Within r2SCAN+rVV10, RbBi2CuSe3S (Cmcm) is found to have a computed least direct gap of 0.49 eV. TlCu2VO4 (P-421c) was studied in DFT (r2SCAN), where its formation energy equals -1.48 eV per atom. Within DFT (r2SCAN), cubic CaCu₆O₈ (Fm3̄m, No. 225) is found to have a formation energy of -1.03 eV per atom. Within r2SCAN+rVV10, orthorhombic PbSnS₃ (Pnma, No. 62) is found to have a computed band gap of 1.19 eV. In the lab, it shows a band gap of 1.05 eV (orthorhombic).